Calculated properties

DFT-r2SCAN run on Y₆SbAs₃Se₂ (C2, No. 5) finished: lowest q = 0 optical phonon frequency ν_opt (minus sign if imaginary) = 91.75 1/cm
DFT-r2SCAN run on CaTe (P6₃/mmc, No. 194), +1.5% [11̄00] uniaxial strain finished: lowest q = 0 optical phonon frequency ν_opt (minus sign if imaginary) = 83.75 1/cm, lattice thermal conductivity at 300 K, averaged over x, y and z = 4.621 W/m·K, κph(300 K) perpendicular to the c axis = 4.341 W/m·K, lattice thermal conductivity in the c direction at 300 K = 5.180 W/m·K, κl,avg (300 K, no isotope scattering) = 4.757 W/m·K
DFT-PBEsol run on rocksalt BaO (Fm3̄m, No. 225), (110)-plane biaxial strain: -0.5% finished: lowest q = 0 optical phonon frequency ν_opt (minus sign if imaginary) = 92.09 1/cm
DFT (LDA) run on C₂INO (P1̄, No. 2) finished: lowest q = 0 optical phonon frequency ν_opt (minus sign if imaginary) = 32.20 1/cm
HSE06+D3(BJ) run on GaSe (C2/m, No. 12), with the lattice vectors of GaTe finished: lowest q = 0 optical phonon frequency ν_opt (minus sign if imaginary) = 50.60 1/cm
PET-OMAD-S (machine-learned potential) run on La₂AuZnSi₂ (P6̄m2, No. 187) finished: lowest q = 0 optical phonon frequency ν_opt (minus sign if imaginary) = 51.49 1/cm
DFT-HSE06 run on Sn2Si3C4Ge (P3m1) finished: lowest q = 0 optical phonon frequency ν_opt (minus sign if imaginary) = 72.98 1/cm
PET-OMat-S (machine-learned potential) run on CsKNa₂Te₂ (P4mm, No. 99), (110)-plane biaxial strain: +2.4% finished: lowest q = 0 optical phonon frequency ν_opt (minus sign if imaginary) = 42.42 1/cm
GFN1-xTB (tight binding) run on Sn₃Ge₂Si (P3m1, No. 156) finished: lowest q = 0 optical phonon frequency ν_opt (minus sign if imaginary) = 27.86 1/cm
PET-OMat-S (machine-learned potential) run on BaLa₂O₄ (Fd3̄m, No. 227) finished: lowest q = 0 optical phonon frequency ν_opt (minus sign if imaginary) = 69.14 1/cm, lattice thermal conductivity at 300 K, averaged over x, y and z = 4.706 W/m·K, κl,avg (300 K, no isotope scattering) = 4.710 W/m·K
DFT-r2SCAN run on Hf₂MgN (Cmcm, No. 63), with the lattice vectors of Hf₂ZnN finished: lowest q = 0 optical phonon frequency ν_opt (minus sign if imaginary) = 92.31 1/cm
DFT-HSE06 run on CdZn₂In₂O₆ (R3m, No. 160), at p = 10 GPa finished: lowest q = 0 optical phonon frequency ν_opt (minus sign if imaginary) = 37.87 1/cm
DFT-PBEsol run on rocksalt InN (Fm3̄m, No. 225), (110)-plane biaxial strain: -1.6% finished: lowest q = 0 optical phonon frequency ν_opt (minus sign if imaginary) = 274.4 1/cm
DFT-r2SCAN run on BaMg₂P₂ (Fddd, No. 70) finished: lowest q = 0 optical phonon frequency ν_opt (minus sign if imaginary) = 44.43 1/cm, lattice thermal conductivity at 300 K, averaged over x, y and z = 2.014 W/m·K, κl,avg (300 K, no isotope scattering) = 2.034 W/m·K
DFT-r2SCAN run on CsLaS₂ (R3̄m, No. 166) finished: lowest q = 0 optical phonon frequency ν_opt (minus sign if imaginary) = 54.92 1/cm
DFT-PBEsol run on Mo₂O₃ (R3̄c, No. 167), +1% [112̄0] uniaxial strain finished: lowest q = 0 optical phonon frequency ν_opt (minus sign if imaginary) = 242.1 1/cm
MACE-MPA-0 (machine-learned potential) run on HfTiMnIr (P4mm) finished: lowest q = 0 optical phonon frequency ν_opt (minus sign if imaginary) = 100.2 1/cm
DFT-PBEsol run on HfZrCo2As2 (P-4m2) finished: lowest q = 0 optical phonon frequency ν_opt (minus sign if imaginary) = 124.0 1/cm
DFT-PBEsol run on K2NaNbO4 (I-4) finished: lowest q = 0 optical phonon frequency ν_opt (minus sign if imaginary) = 84.73 1/cm, mean electronic dielectric constant ε∞ = 2.652, directionally averaged long-wavelength refractive index = 1.629, ne − no = -0.017
DFT-HSE06 run on Zn4SeTe3 (R3m) finished: lowest q = 0 optical phonon frequency ν_opt (minus sign if imaginary) = 36.16 1/cm
PET-OMat-S (machine-learned potential) run on TiNiAl₂ (Cmcm, No. 63) finished: lowest q = 0 optical phonon frequency ν_opt (minus sign if imaginary) = 139.2 1/cm
DFT-HSE06 run on ZrAl₂ (P6/mmm, No. 191), -1.5% [11̄00] uniaxial strain finished: lowest q = 0 optical phonon frequency ν_opt (minus sign if imaginary) = 148.6 1/cm
DFT-r2SCAN run on Ga₂AlBSb₄ (P3m1, No. 156) finished: lowest q = 0 optical phonon frequency ν_opt (minus sign if imaginary) = 40.09 1/cm
PET-MAD-S 1.6 (machine-learned potential) run on TiMo₂ (P4/nmm, No. 129) finished: lowest q = 0 optical phonon frequency ν_opt (minus sign if imaginary) = 96.17 1/cm